DFT results

CoNi2Te2 (010) (Ibam, No. 72), 10.4 Å film / HISS (remark: doubtful: it includes the strain energy of another functional's geometry) / surface energy: 0.37 J m⁻²
Sr2Ir2GaSi (P4mm, No. 99), substitutional Cu impurity at the Si site, 1 in 4 / hybrid DFT (HSE06) / N(E) within ~0.4 eV of E_F: 0.314 states/eV per atom
Pt3Cu2Al2 (R3m) / BEEF-vdW / N(E) within ~0.4 eV of E_F: 0.445 states/eV per atom
Sc2Pd3PtZn3 (Cm, No. 8) / DFT (r2SCAN) / cell volume per atom: 15.6 Å^3/atom
ScZn2Ga2 (I4/mmm, No. 139), substitutional Tl impurity at the Ga site, 1 in 10 / GAM / N(E) within ~0.4 eV of E_F: 0.305 states/eV per atom
Sr3As2 (Immm), (100) surface, 9.1 Å film / rev-vdW-DF2 / theoretical electronic band gap: 0.00 eV
Y4AlCl5 (P-1, No. 2), neutral Al self-interstitial, 30-atom cell, from the pure elements / SOGGA (remark: doubtful: it includes the strain energy of another functional's geometry) / formation energy: 0.89 eV
Na4La2TcReN8 (C2, No. 5) / DFT (PBEsol) / crystal density: 4.595 g/cm^3 / mean nearest-neighbour (NN) spacing: 2.043 Å / cell length a: 7.598 Å / unit-cell edge length b: 9.588 Å / unit-cell edge length c: 7.600 Å / β (conventional cell): 90.00 deg
LaFeAl11 (P-1, No. 2) / TASK / N(E) within ~0.4 eV of E_F: 0.397 states/eV per atom
K2TaNbO6 (Imm2), Na substituting for K, 1 in 8 / HISS (remark: doubtful: the cells may differ in a second way, such as a distortion that only some of them made, so their differences needn't come from the stated change) / theoretical largest energy gap near the Fermi level: 4.193 eV / theoretical gap between the highest occupied and lowest unoccupied levels: 4.193 eV; vs lab value: undoped KTa0.5Nb0.5O3 (alloy): band gap 3.6 eV
2H-silicon carbide (P6_3mc, No. 186), substitutional Ge impurity at the Si site, 1 in 24 / MGGAC / median optical transition energy: 8.553 eV
Na2ZrGe2O7 (P-1, No. 2), substitutional F impurity at the O site (site 4 of 7), 1 in 14 / GW (G0W0 from r2SCAN) (remark: doubtful) / theoretical largest energy gap near the Fermi level: 2.826 eV